Rb5Co2O4 [P-1] by r²SCAN => mean Bader charge on rubidium atoms 0.79 e, mean Bader charge on cobalt atoms 0.64 e, mean Bader charge on oxygen atoms -1.31 e
CrNi3Rh2 [C2/m] by r²SCAN => mean Bader charge on chromium atoms 0.83 e, mean Bader charge on nickel atoms -0.02 e, mean Bader charge on rhodium atoms -0.39 e
amorphous Ge–As–Te (47 at.% Ge, 15 at.% As and 38 at.% Te) by r2SCAN with HSE06's shift (remark: a learned potential made the glass; this method failed a lab check: Tauc gap, between like materials) => calculated E_Tauc 0.385 eV
TiAuGa2 [P4/mmm] by r²SCAN => gold electric field gradient (Vzz) 18.5 ×10²¹ V/m², gold electric field gradient (EFG) asymmetry parameter 0.00
Sr2Cu3AuAl4 [P-4m2], 197Au Mössbauer spectrum by r²SCAN => QS(Au) 0.24 mm/s, gold electric field gradient (Vzz) 2.25 ×10²¹ V/m², gold electric field gradient (EFG) asymmetry parameter 0.00
ZnMn2GaO6 [P1] by r2SCAN+U => rms atomic displacement of zinc per Cartesian direction at 0 K 0.042 Å, rms atomic displacement of manganese per Cartesian direction at 0 K 0.036 Å, rms atomic displacement of gallium per Cartesian direction at 0 K 0.036 Å, rms atomic displacement of oxygen per Cartesian direction at 0 K 0.052 Å
ScMnB4 [Pbam] by r2SCAN + SOC => Mn orbital magnetic moment (spin quantization axis along c) 0.019 Bohr magnetons, μ_orb of Mn (spins ∥ b) -0.001 Bohr magnetons
stannite-type Cu2CdSnTe4, neutral vacancy on the Sn sublattice, Sn-rich limit by r2SCAN+rVV10 (remark: ends as Cu on Sn's site, 4.4 Å from a vacancy of Cu) => net moment change 0.0 Bohr magnetons
orthorhombic Ag2SO4 [Fddd] by r²SCAN => rms atomic displacement of silver per Cartesian direction at 0 K 0.051 Å, rms atomic displacement of sulfur per Cartesian direction at 0 K 0.047 Å, rms atomic displacement of oxygen per Cartesian direction at 0 K 0.074 Å
Sr3NiAu [C2/m] by r²SCAN => gold electric field gradient (Vzz) -5.75 ×10²¹ V/m², gold electric field gradient (EFG) asymmetry parameter 0.26
La2PtCu4Ga3 [P-4m2] by r²SCAN => lanthanum electric field gradient (EFG) asymmetry parameter 0.00, platinum electric field gradient (Vzz) 13.4 ×10²¹ V/m², platinum electric field gradient (EFG) asymmetry parameter 0.00
Ca2ScOsO6 [P21/c], 189Os Mössbauer spectrum by r²SCAN => Os quadrupole coupling constant -1.52 mm/s, osmium electric field gradient (Vzz) -2.14 ×10²¹ V/m², osmium electric field gradient (EFG) asymmetry parameter 0.35
Gd2RhAu [Amm2] by r²SCAN => gold electric field gradient (Vzz) 15.9 ×10²¹ V/m², gold electric field gradient (EFG) asymmetry parameter 0.64, magnitude of the Au quadrupole coupling constant 211 MHz, highest pure quadrupole resonance frequency of gold 112 MHz
RbAuI2Br2 [P2_1/c], 197Au Mössbauer spectrum by r2SCAN+rVV10 => QS(Au) 0.91 mm/s, gold electric field gradient (Vzz) 8.43 ×10²¹ V/m², gold electric field gradient (EFG) asymmetry parameter 0.35
W6PCl17 [C2] by r2SCAN+U+rVV10 => root mean square displacement (RMSD) of W along the crystallographic a axis at 298 K 0.113 Å, square root of the b-axis mean-square displacement of W at 298 K 0.114 Å, √⟨u_c²⟩ of W at 298 K 0.113 Å, root mean square displacement (RMSD) of P along the crystallographic a axis at 298 K 0.099 Å, square root of the b-axis mean-square displacement of P at 298 K 0.107 Å, √⟨u_c²⟩ of P at 298 K 0.107 Å
Sr4Ca3MnO8 [R-3m] by r2SCAN + SOC => orbital magnetic moment of manganese with spins along the a axis 0.002 Bohr magnetons, orbital magnetic moment of manganese with spins along [0.50 1 −0.34] 0.003 Bohr magnetons